crystal; symmetry; system; functional; result
HgSnSe; P3m1; -; DFT (LDA); softest optical mode frequency at q = 0 (negative if unstable) 84.28 1/cm
Sc6O; P-31m; biaxially strained by -3.6% in the (0001) plane; DFT-r2SCAN; "cell parameter a 5.506 Å; c 5.328 Å; D_calc 3.392 g cm⁻³; average nearest-neighbor distance 2.221 Å; distance from oxygen to the closest atom in its first coordination shell 2.221 Å; d_max from O to its first coordination shell 2.221 Å"